Simulation summary

DD-PBE0 on HSE06 geometries gives a native oxygen interstitial adjacent to magnesium replacing zinc in IGZO (InGaZnO4) (P2/m, monoclinic) (Ga and Zn ordered in rows, charge +1, spin 1/2, about Cs symmetry, nucleus: In with 6 O at 2.08 to 2.24 Å, 2.23 Å from the atom with the most spin, mean of 2 alike) (remark: the isotropic part lacks core polarization) a Fermi contact hyperfine parameter a of ¹¹⁵In of -25.1 MHz and a b(¹¹⁵In) (A∥ = a + 2b) of -0.74 MHz.
r2SCAN on HSE06 geometries gives Ge on In's site next to N on O's site in bixbyite In2O3 (Ia-3) (charge +3, spin 1/2, on the In site with 6 O at a mean 2.19 Å, about C1 symmetry, nucleus: In with 5 O at 2.09 to 2.17 Å, 3.03 Å from the atom with the most spin) (remark: the isotropic part lacks core polarization) a Fermi contact hyperfine parameter a of ¹¹⁵In of -20.7 MHz and a b(¹¹⁵In) (A∥ = a + 2b) of 1.70 MHz.